According to r2SCAN+rVV10 with HSE06 band edges, a zircon-type NbBO4(100)/hexagonal SrTa4O11(10-12) junction has a barrier height for holes going from NbBO4 to SrTa4O11 of -0.0599 eV and a barrier height for electrons going from SrTa4O11 to NbBO4 of -0.669 eV. In the lab, the interface of Si with CuInS2 shows a valence band offset of 0.08 eV (in size, core-level XPS). According to r2SCAN+rVV10 with HSE06 band edges, a tetragonal CuInS2(110)/cubic Si(110) junction has a barrier height for holes going from CuInS2 to Si of -0.534 eV and a barrier height for electrons going from Si to CuInS2 of -0.461 eV. According to r2SCAN+rVV10 with HSE06 band edges, P4/mmm K2PtCl4(001) on R-3c ZnCO3(10-14) has a barrier height for holes going from K2PtCl4 to ZnCO3 of 3.29 eV and a barrier height for electrons going from ZnCO3 to K2PtCl4 of 0.523 eV. According to r2SCAN+rVV10 with HSE06 band edges, a scheelite CaWO4(112)/rhombohedral BaGeF6(10-10) junction, fit 2 has a barrier height for holes going from CaWO4 to BaGeF6 of 2.46 eV and a barrier height for electrons going from BaGeF6 to CaWO4 of -0.511 eV. According to r2SCAN+rVV10 with HSE06 band edges, a rhombohedral NiBr2(0001)/tetragonal Cu2CdSiTe4(001) junction has a barrier height for holes going from NiBr2 to Cu2CdSiTe4 of -2.05 eV and a barrier height for electrons going from Cu2CdSiTe4 to NiBr2 of 0.0921 eV. At the r2SCAN+rVV10 with HSE06 band edges level, a rhombohedral NaBiO3(0001)/hexagonal MoTe2(0001) junction shows a barrier height for holes going from NaBiO3 to MoTe2 of -2.06 eV and a barrier height for electrons going from MoTe2 to NaBiO3 of -0.632 eV. At the r2SCAN+rVV10 with HSE06 band edges level, a rhombohedral MoS2(0001)/rhombohedral InSe(0001) junction shows a barrier height for holes going from MoS2 to InSe of 0.177 eV and a barrier height for electrons going from InSe to MoS2 of 0.464 eV. According to r2SCAN+rVV10 with HSE06 band edges, Fm-3m NaCl(110) on Pm-3m Rb3AuO(110), fit 2 has a barrier height for holes going from NaCl to Rb3AuO of -4.30 eV and a barrier height for electrons going from Rb3AuO to NaCl of 1.41 eV. At the r2SCAN+rVV10 with HSE06 band edges level, a monoclinic Nb2O5(111)/tetragonal Zr3GeO8(001) junction shows a barrier height for holes going from Nb2O5 to Zr3GeO8 of 0.146 eV and a barrier height for electrons going from Zr3GeO8 to Nb2O5 of -1.46 eV. According to r2SCAN+rVV10 with HSE06 band edges, a hexagonal ZnO(10-10)/orthorhombic Si2N2O(110) junction has a barrier height for holes going from ZnO to Si2N2O of 0.434 eV and a barrier height for electrons going from Si2N2O to ZnO of -3.70 eV. According to r2SCAN+rVV10 with HSE06 band edges, F-43m TiNiSn(110) on Pnma GeS(001) has a barrier height for holes going from TiNiSn to GeS of 0.0691 eV and a barrier height for electrons going from GeS to TiNiSn of -1.02 eV. According to r2SCAN+rVV10 with HSE06 band edges, a rhombohedral BaSnF6(11-20)/trigonal CaCd2P2(0001) junction has a barrier height for holes going from BaSnF6 to CaCd2P2 of -6.87 eV and a barrier height for electrons going from CaCd2P2 to BaSnF6 of -0.739 eV. According to r2SCAN+rVV10 with HSE06 band edges, a pyrochlore La2Zr2O7(110)/tetragonal CsN3(112) junction has a barrier height for holes going from La2Zr2O7 to CsN3 of -0.541 eV and a barrier height for electrons going from CsN3 to La2Zr2O7 of -0.397 eV. According to r2SCAN+rVV10 with HSE06 band edges, an α-ZnAl2S4(100)/cubic Sc2O3(100) junction has a barrier height for holes going from ZnAl2S4 to Sc2O3 of 1.70 eV and a barrier height for electrons going from Sc2O3 to ZnAl2S4 of -0.570 eV. According to r2SCAN+rVV10 with HSE06 band edges, a tetragonal PbTiO3(100)/cubic RbHgF3(100) junction has a barrier height for holes going from PbTiO3 to RbHgF3 of 0.698 eV and a barrier height for electrons going from RbHgF3 to PbTiO3 of 1.33 eV. According to r2SCAN+rVV10 with HSE06 band edges, a cubic SrS(100)/rhombohedral Ba3As2O8(0001) junction has a barrier height for holes going from SrS to Ba3As2O8 of 2.18 eV and a barrier height for electrons going from Ba3As2O8 to SrS of -0.673 eV. At the r2SCAN+rVV10 with HSE06 band edges level, a tetragonal La2O2Te(101)/cubic Ge(111) junction shows a barrier height for holes going from La2O2Te to Ge of 0.00804 eV and a barrier height for electrons going from Ge to La2O2Te of 1.95 eV. At the r2SCAN+rVV10 with HSE06 band edges level, a perovskite PrScO3(101)/cubic CdS(100) junction, fit 2 (remark: 4f levels left out) shows a barrier height for holes going from PrScO3 to CdS of -0.923 eV and a barrier height for electrons going from CdS to PrScO3 of 3.03 eV. According to r2SCAN+rVV10 with HSE06 band edges, a cubic ZnSe(110)/tetragonal AlInP2(100) [zincblende (110)] junction has a barrier height for holes going from ZnSe to AlInP2 of -0.358 eV and a barrier height for electrons going from AlInP2 to ZnSe of -0.204 eV. At the r2SCAN+rVV10 with HSE06 band edges level, a tetragonal AlInP2(112) [zincblende (110)]/cubic Si(100) junction, fit 4 shows a barrier height for holes going from AlInP2 to Si of -0.485 eV and a barrier height for electrons going from Si to AlInP2 of 0.586 eV. At the r2SCAN+rVV10 with HSE06 band edges level, P-3m1 ZrS2(0001) on R-3m RbTmS2(10-14) (remark: 4f levels left out) shows a barrier height for holes going from ZrS2 to RbTmS2 of -1.08 eV and a barrier height for electrons going from RbTmS2 to ZrS2 of -2.59 eV. According to r2SCAN+rVV10 with HSE06 band edges, a hexagonal Al5C3N(0001)/trigonal SrZn2As2(0001) junction has a barrier height for holes going from Al5C3N to SrZn2As2 of -0.562 eV and a barrier height for electrons going from SrZn2As2 to Al5C3N of 0.651 eV. According to r2SCAN+rVV10 with HSE06 band edges, a rhombohedral Bi2Te3(0001)/hexagonal K3As(10-10) junction has a barrier height for holes going from Bi2Te3 to K3As of -0.665 eV and a barrier height for electrons going from K3As to Bi2Te3 of -1.13 eV. According to r2SCAN+rVV10 with HSE06 band edges, a cubic AlAs(110)/monoclinic Ga2O3(100) junction has a barrier height for holes going from AlAs to Ga2O3 of 2.89 eV and a barrier height for electrons going from Ga2O3 to AlAs of 0.701 eV.